compound	space group	case	functional	surface formation energy [J/m^2]
Pt3Al2	P63/mmc	(0001) surface, 13.0 Å film	MEAM (force field)	1.37